Computed values

When trigonal Cd2 Hg1 Mg3 Te6 [P3m1] is calculated with r²SCAN, the length of lattice vector a is 4.613 Å and the c-axis lattice parameter is 22.50 Å. We ran PBEsol on orthorhombic Ba1 Mn1 N3 [Cmcm] and found that its length of lattice vector a is 4.167 Å, its unit-cell edge length b is 12.28 Å, its c-axis lattice parameter is 5.583 Å, its theoretical density is 5.448 g cm⁻³, its mean NN distance is 1.768 Å and its shortest interatomic contact is 1.260 Å. We ran r²SCAN on As_{Se} in orthorhombic Cd1 Se1 Te2 Zn2 [C222] (substituted fraction x = 1/4) and found that its length of lattice vector a is 4.254 Å, its unit-cell edge length b is 7.441 Å, its c-axis lattice parameter is 9.745 Å, its average bond length at the dopant site (4 nearest neighbors) is 2.480 Å and its ΔV_atom/V_atom is -0.415 %. When Cr_{Bi} in cubic Bi4 Ge3 O12 [I-43d] (substituted fraction x = 1/8) is calculated with r²SCAN, the length of lattice vector a is 10.42 Å, the average bond length at the dopant site (3 nearest neighbors) is 1.882 Å and the ΔV_atom/V_atom is -3.365 %. When Mg substituting for In (site 2 of 2) in CaIn2SnTe4 [P2/m] (1 in 8) is calculated with r²SCAN, the length of lattice vector a is 7.705 Å, the unit-cell edge length b is 4.421 Å, the c-axis lattice parameter is 7.786 Å, the average bond length at the dopant site (6 nearest neighbors) is 3.041 Å and the ΔV_atom/V_atom is -0.815 %. We ran r²SCAN on hexagonal Bi2 Ga1 Hf3 Zr3 [P-62m] and found that its length of lattice vector a is 7.631 Å, its c-axis lattice parameter is 3.987 Å, its theoretical density is 10.71 g cm⁻³, its mean NN distance is 2.860 Å and its shortest interatomic contact is 2.686 Å. We ran PBEsol on a (001) film of NiCu3 (about 13 Å thick ({10-10} on the underlying hexagonal axes)) and found that its length of lattice vector a is 4.101 Å, its unit-cell edge length b is 5.009 Å, its mean NN distance is 2.459 Å and its geometric thickness (center to center of the outermost atoms) is 11.26 Å. When Cd substituting for Ga (site 1 of 2) in Cs3GaP2 [P21/c] (1 in 8) is calculated with r²SCAN, the length of lattice vector a is 11.31 Å, the unit-cell edge length b is 8.695 Å, the c-axis lattice parameter is 19.17 Å, the average bond length at the dopant site (3 nearest neighbors) is 2.511 Å and the ΔV_atom/V_atom is 0.664 %. We ran r²SCAN on P substituting for S in BaCu3S3 [R-3] (1 in 12) and found that its length of lattice vector a is 6.704 Å, its c-axis lattice parameter is 22.13 Å, its average bond length at the dopant site (4 nearest neighbors) is 2.276 Å and its ΔV_atom/V_atom is 0.186 %. When Cu_{Cr} in trigonal Cr1 N6 V1 W4 [P3m1] (substituted fraction x = 1/4) is calculated with PBEsol, the length of lattice vector a is 2.813 Å, the c-axis lattice parameter is 16.68 Å, the average bond length at the dopant site (6 nearest neighbors) is 2.157 Å and the ΔV_atom/V_atom is 0.705 %. We ran r²SCAN on Pt_{Au} (11-fold site) in hexagonal Al2 Au3 Zr1 [P6_3/mmc] (substituted fraction x = 1/18) and found that its length of lattice vector a is 4.408 Å, its c-axis lattice parameter is 12.46 Å, its average bond length at the dopant site (11 nearest neighbors) is 2.821 Å and its ΔV_atom/V_atom is -0.332 %. We ran PBEsol on a free-standing 2D crystal of ordered Sn0.5Ge0.5Se and found that its length of lattice vector a is 4.071 Å, its unit-cell edge length b is 8.330 Å and its geometric thickness (center to center of the outermost atoms) is 2.782 Å. We ran r²SCAN on Cd_{Pd} (site 4 of 4) in tetragonal Cu1 Pd9 Pt2 [P4/mmm] (doped with 11.1% cadmium) and found that its length of lattice vector a is 3.897 Å, its c-axis lattice parameter is 11.87 Å, its average bond length at the dopant site (12 nearest neighbors) is 2.794 Å and its ΔV_atom/V_atom is 2.188 %. When Lu_{Mg} (4-fold site) in majindeite (Mg2Mo3O8) (substituted fraction x = 1/4) is calculated with r²SCAN (remark: doubtful: this method may have relaxed the cell to another structure than the given one), the length of lattice vector a is 5.889 Å, the c-axis lattice parameter is 9.989 Å, the average bond length at the dopant site (4 nearest neighbors) is 2.089 Å and the ΔV_atom/V_atom is 1.269 %. We ran r²SCAN on Sb_{Ge} (site 3 of 4) in triclinic Ge2 Si4 Sn1 [P1] (substituted fraction x = 1/8) and found that its length of lattice vector a is 4.025 Å, its unit-cell edge length b is 6.926 Å, its c-axis lattice parameter is 12.12 Å, its average bond length at the dopant site (4 nearest neighbors) is 2.677 Å and its ΔV_atom/V_atom is 1.715 %. We ran r²SCAN on Na_{Li} in tetragonal Cu1 Li1 O4 Sr2 [P4/mmm] (substituted fraction x = 1/4) and found that its length of lattice vector a is 5.588 Å, its c-axis lattice parameter is 3.410 Å, its average bond length at the dopant site (4 nearest neighbors) is 2.138 Å and its ΔV_atom/V_atom is 1.609 %. We ran r²SCAN on monoclinic Ba1 Cs2 Sn2 Te4 [C2/m] and found that its length of lattice vector a is 19.64 Å, its unit-cell edge length b is 4.566 Å and its c-axis lattice parameter is 9.799 Å. When monoclinic Al3 As5 Ga3 N1 [Pm] is calculated with r²SCAN, the length of lattice vector a is 5.397 Å, the unit-cell edge length b is 3.853 Å and the c-axis lattice parameter is 11.72 Å. When hexagonal P4 Ru6 Y1 [P-6m2] is calculated with r²SCAN, the length of lattice vector a is 6.902 Å and the c-axis lattice parameter is 3.715 Å. We ran r²SCAN on orthorhombic Au5 Pd4 [Immm] and found that its length of lattice vector a is 2.875 Å, its unit-cell edge length b is 8.571 Å, its c-axis lattice parameter is 11.92 Å, its theoretical density is 15.95 g cm⁻³, its mean NN distance is 2.806 Å and its shortest interatomic contact is 2.793 Å. When triclinic Ga4 In4 Se7 Te1 [P1] is calculated with r²SCAN+D3(BJ), the length of lattice vector a is 3.916 Å, the unit-cell edge length b is 6.783 Å and the c-axis lattice parameter is 17.18 Å. We ran r²SCAN on Na_{Mg} in monoclinic Mg2 Pb2 S5 Sn1 [C2/m] (substituted fraction x = 1/6) and found that its length of lattice vector a is 6.842 Å, its unit-cell edge length b is 3.950 Å, its c-axis lattice parameter is 16.90 Å, its average bond length at the dopant site (6 nearest neighbors) is 2.855 Å and its ΔV_atom/V_atom is 0.337 %. We ran r²SCAN on LaIn3Bi2 [C2/c] and found that its length of lattice vector a is 6.838 Å, its unit-cell edge length b is 11.06 Å, its c-axis lattice parameter is 9.357 Å, its theoretical density is 8.467 g cm⁻³, its mean NN distance is 3.196 Å and its angle between the a and c axes of the conventional cell is 92.15 degrees. When Fe_{In} in L12 Pt3In (substituted fraction x = 1/8) is calculated with r²SCAN, the length of lattice vector a is 3.999 Å, the average bond length at the dopant site (12 nearest neighbors) is 2.771 Å and the ΔV_atom/V_atom is -1.121 %. When monoclinic Ge1 N2 O1 Si1 [Pc] is calculated with HSE06, the length of lattice vector a is 5.088 Å, the unit-cell edge length b is 8.141 Å and the c-axis lattice parameter is 5.669 Å. When Ga_{Zn} in rhombohedral Cd1 Hg2 S4 Zn1 [R3m] (substituted fraction x = 1/4) is calculated with r²SCAN, the length of lattice vector a is 4.100 Å, the c-axis lattice parameter is 40.47 Å, the average bond length at the dopant site (4 nearest neighbors) is 2.399 Å and the ΔV_atom/V_atom is 1.287 %. We ran r²SCAN on In_{Ga} in wurtzite GaAs (substituted fraction x = 1/18) and found that its length of lattice vector a is 4.011 Å, its c-axis lattice parameter is 6.615 Å, its average bond length at the dopant site (4 nearest neighbors) is 2.596 Å and its ΔV_atom/V_atom is 1.317 %. When I_{Se} (3-fold site) in hexagonal Na2 Se4 Ta1 V1 [P-6m2] (substituted fraction x = 1/16) is calculated with r²SCAN, the length of lattice vector a is 3.601 Å, the c-axis lattice parameter is 14.75 Å, the average bond length at the dopant site (3 nearest neighbors) is 2.908 Å and the ΔV_atom/V_atom is 5.442 %. When WAl [P4/nmm] is calculated with r²SCAN, the length of lattice vector a is 3.246 Å, the c-axis lattice parameter is 5.826 Å, the theoretical density is 11.41 g cm⁻³, the mean NN distance is 2.692 Å and the shortest interatomic contact is 2.671 Å. We ran r²SCAN on In_{Ni} in cubic perovskite KNiF3 (substituted fraction x = 1/6) and found that its length of lattice vector a is 4.075 Å, its average bond length at the dopant site (6 nearest neighbors) is 2.114 Å and its ΔV_atom/V_atom is 6.226 %. We ran PBEsol on Co_{Mg} in antifluorite Mg2Si (substituted fraction x = 1/16) and found that its length of lattice vector a is 6.251 Å, its average bond length at the dopant site (4 nearest neighbors) is 2.478 Å and its ΔV_atom/V_atom is -3.487 %. We ran r²SCAN on Cu_{Zn} in cubic Ca1 Mg1 Y1 Zn1 [F-43m] (substituted fraction x = 1/8) and found that its length of lattice vector a is 7.445 Å, its average bond length at the dopant site (8 nearest neighbors) is 3.187 Å and its ΔV_atom/V_atom is -0.464 %.